Simulation summary

periclase (magnesium monoxide), P substitutional on O, M_tot = 2 μ_B at q = +1, M_tot = 1 μ_B at q = 0 by r²SCAN (remark: the carrier changes its orbital on the way; such barriers missed their lab check, and real ones can be far lower) → Marcus barrier for hole capture in charge state 0 0.07 eV